Computed values

formula; case; method; remark; result
gas-phase abstraction Ni(tmeda)Cl2 + CH3 → Ni(CH3N(CH3)CH2CHN(CH3)CH3)Cl2 + CH4; tmeda: tetramethylethylenediamine; ωB97M-V//ωB97X-D3(BJ); "this method missed its lab check on activation energies; spin-contaminated"; activation enthalpy at 298 K (from separated reactants, doublet path) 42.7 kJ/mol
gas-phase conversion of Nb(CH3)3Cl2 to Nb(SiH3)(CH3)3Cl via silylation by Si2H6 with release of SiH3Cl; -; PBE0-D3(BJ)//ωB97X-D3(BJ); not checked against measurements; activation enthalpy at 298 K (from separated reactants, singlet path) 152.2 kJ/mol
the gas-phase reaction SnH3(NHMe) → SnH4 + HN=CH2; -; ωB97M-V//PBE0-D3(BJ); not checked against measurements; "activation enthalpy at 298 K (one step) 270.6 kJ/mol; Gibbs energy of activation at 298 K and 1 bar (one step) 275 kJ/mol; Gibbs energy of activation at 500 K and 1 bar (one step) 277 kJ/mol; Gibbs energy of activation at 700 K and 1 bar (one step) 279 kJ/mol"
the gas-phase reaction GeF4 + H2S → GeF3(SH) + HF; -; ωB97M-V//PBE0-D3(BJ); "not checked against measurements; the barrier from the reactants' complex may be much higher"; "activation enthalpy at 298 K (one step, from separated reactants) 83.9 kJ/mol; Gibbs energy of activation at 298 K and 1 bar (one step, from separated reactants) 124 kJ/mol; Gibbs energy of activation at 500 K and 1 bar (one step, from separated reactants) 153 kJ/mol; Gibbs energy of activation at 700 K and 1 bar (one step, from separated reactants) 181 kJ/mol"
gas-phase reaction NbEt5 → NbHEt4 + C2H4; -; CCSD(T)//ωB97M-V; "not checked against measurements; the saddle lies below the separated products"; activation enthalpy at 298 K (one step) 99.2 kJ/mol
gas-phase reaction ScCp3 + NH3 → ScCp2(NH2) + CpH; -; ωB97M(2)//PBE0-D3(BJ); "not checked against measurements; the barrier from the reactants' complex may be much higher"; activation enthalpy at 298 K (one step, from separated reactants) 32.4 kJ/mol
gas-phase reaction SiEt4 + HF → SiEt3F + C2H6; -; ωB97M-V//PBE0-D3(BJ); "not checked against measurements; the barrier from the reactants' complex may be much higher"; "activation enthalpy at 298 K (one step, from separated reactants) 143.5 kJ/mol; Gibbs energy of activation at 298 K and 1 bar (one step, from separated reactants) 186 kJ/mol; Gibbs energy of activation at 500 K and 1 bar (one step, from separated reactants) 214 kJ/mol; Gibbs energy of activation at 700 K and 1 bar (one step, from separated reactants) 242 kJ/mol"
gas-phase reaction SiCl(CH3)3 + B(OH)(OSiH3)2 → Si(CH3)3(OB(OSiH3)2) + HCl; "second reactant: a molecular model of boron's hydroxyl; surface modeled: silica"; PW6B95-D3(BJ)//ωB97X-D3(BJ); not checked against measurements; activation enthalpy at 298 K (from separated reactants, singlet path) 121.1 kJ/mol
gas-phase reaction SiH4 + HCl → SiH3Cl + H2; -; PBE0-D3(BJ)//ωB97X-D3(BJ); the same calculation in ωB97M-V missed its lab check on activation energies; activation enthalpy at 298 K (from separated reactants, singlet path) 138.7 kJ/mol
the gas-phase reaction Ir(C5Me5)(chd) + H2 → IrH(chd) + C5Me5H; chd: 1,3-cyclohexadiene; ωB97M-V//PBE0-D3(BJ); "not checked against measurements; the saddle lies below the separated products; oxidative addition wasn't searched"; "activation enthalpy at 298 K (one step, from separated reactants) 158.5 kJ/mol; Gibbs energy of activation at 298 K and 1 bar (one step, from separated reactants) 193 kJ/mol; Gibbs energy of activation at 500 K and 1 bar (one step, from separated reactants) 218 kJ/mol; Gibbs energy of activation at 700 K and 1 bar (one step, from separated reactants) 243 kJ/mol"
gas-phase reaction GeMe3(NHiPr) → GeMe3(NH2) + propene; -; ωB97M(2)//PBE0-D3(BJ); not checked against measurements; activation enthalpy at 298 K (one step) 270.1 kJ/mol
gas-phase reaction SiMe2Cl2 + NH3 → SiMe2Cl(NH2) + HCl; -; ωB97M-V//PBE0-D3(BJ); "not checked against measurements; the barrier from the reactants' complex may be much higher"; "activation enthalpy at 298 K (one step, from separated reactants) 40.8 kJ/mol; Gibbs energy of activation at 298 K and 1 bar (one step, from separated reactants) 85 kJ/mol; Gibbs energy of activation at 500 K and 1 bar (one step, from separated reactants) 117 kJ/mol; Gibbs energy of activation at 700 K and 1 bar (one step, from separated reactants) 149 kJ/mol"
gas-phase reaction SiF3(NHiPr) → SiF3(NH2) + propene; -; r2SCAN-D4//PBE0-D3(BJ); not checked against measurements; activation enthalpy at 298 K (one step) 268.3 kJ/mol
gas-phase reaction VOCl3 + NH3 → VOCl2(NH2) + HCl; -; PBE0-D3(BJ); "not checked against measurements; the barrier from the reactants' complex may be much higher"; "activation enthalpy at 298 K (one step, from separated reactants) 65.2 kJ/mol; activation entropy at 298 K and 1 bar (one step, from separated reactants) -137 J/(mol K)"
gas-phase reaction Bi(OiPr)3 + NH3 → Bi(NH2)(OiPr)2 + iPrOH; -; PBE0-D3(BJ); "not checked against measurements; the saddle lies below the separated products; the barrier from the reactants' complex may be much higher"; "activation enthalpy at 298 K (one step, from separated reactants) 34.0 kJ/mol; activation entropy at 298 K and 1 bar (one step, from separated reactants) -139 J/(mol K)"
gas-phase reaction MoO2Br2 + Si(NH2)(OSiH3)3 → MoO(NHSi(OSiH3)3)(OH)Br2; "second reactant: a molecular model of an amino group on oxide; surface modeled: silicon oxynitride"; PBE0-D3(BJ)//ωB97X-D3(BJ); "not checked against measurements; another of the model's groups binds in the highest saddle, which may lie too low"; activation enthalpy at 298 K (from separated reactants, singlet path) 70.6 kJ/mol